DFT results

(011)-oriented orthorhombic PbPd₄GeAs₂ surface (Imm2, no. 44) / r²SCAN+rVV10 / surface energy per unit area 0.99 J/m²
NbRhSb (Pnma), (101) surface / r²SCAN+rVV10 / surface energy per unit area 1.48 J/m²
(0001)-oriented hexagonal CaCsAs surface (P6₃/mmc, no. 194) / r²SCAN+rVV10 / surface energy per unit area 0.27 J/m²
(100)-oriented cubic CeC surface (Fm3̄m, no. 225) / r²SCAN+rVV10 / surface energy per unit area 0.92 J/m²
(100)-oriented cubic Ru₃LuC surface (Pm3̄m, no. 221) / DFT (r2SCAN) / surface energy per unit area 2.43 J/m²
(0001)-oriented hexagonal AuAg₅Ac₂Cs surface (P6̄m2, no. 187), same facet, different termination / DFT (r2SCAN) / surface energy per unit area 0.37 J/m²
(101)-oriented tetragonal Pd₂BaGe₂ surface (I4/mmm, no. 139) / DFT (r2SCAN) / surface energy per unit area 0.79 J/m²
(011̄2)-oriented trigonal Cd₃Br₂ surface (P3̄m1, no. 164) / r²SCAN+rVV10 (remark: perhaps lowered by a distortion) / surface energy per unit area 0.10 J/m²